First-principles data

Ba2H6MnRe (Fm-3m) by r2SCAN meta-GGA -> density 6.48 g/cm³, energy above competing phases 256 meV/atom, cohesive energy 3.09 eV/atom
F6FeLi (R-3) by PBE+U -> volume 12.8 Å³ per atom